We ran r2SCAN on an In atom (neighbours O at 2.06, 2.08, 2.11 and 2.16 Å; nearest metal In at 3.32 Å; 4.98 Å from the defect) at an O vacancy (charge +1; the missing O was bonded to 4 In; nearest metals In at 2.0 Å, In at 2.2 Å, In at 2.3 Å, In at 2.7 Å and In at 3.4 Å) in amorphous form of In2O3 (remark: a learned potential made the glass; it may ionize in a larger cell; this form is never the stable one in HSE06) and found that its l = 0 component of the spin population in the atom's PAW augmentation sphere is 0.005 electrons, its atomic p spin population (PAW sphere) is 0.002 electrons and its nd↑ − nd↓ in the atom's PAW sphere is 0.000 electrons.

We ran r²SCAN-D4//ωB97X-D3(BJ) on the gas-phase dissociative electron attachment e⁻ + SiH3(OEt) → SiH2(OEt) + H⁻ (remark: not checked against measurements) and found that its thermodynamic energy threshold E_thr at 0 K is 3.04 eV.

When gaseous WO2(OH)2⁺ (doublet, cation of: dihydroxodioxotungsten) is calculated with ωB97X-D3(BJ), the Hirshfeld charge of the tungsten atom is 1.13 e, the q_min (Hirshfeld, one terminal O on central W) is -0.17 e, the max. Hirshfeld charge per terminal O on central W is -0.05 e, the Hirshfeld charge on each OH ligand is 0.04 e, the Hirshfeld spin population on the W atom is -0.06 and the minimum Hirshfeld spin population on a terminal O atom bonded to the central W is 0.19.

We ran PBEsol on an As interstitial in α-quartz SiO2 (P3221) (in the most stable geometry along its diffusion pathway) (remark: a rival form or path lies close; depends on the cell's size; not checked against measurements) and found that its lowest principal value of the elastic dipole tensor for q = -1, EF = E_VBM (positive = expansive) is 0.6 eV, its elastic dipole P_mid (intermediate eigenvalue, positive for outward expansion of the crystal), charge -1, EF = VBM is 9.6 eV and its maximum principal elastic dipole, charge -1, EF − E_VBM = 0 (positive for expansion) is 13.4 eV.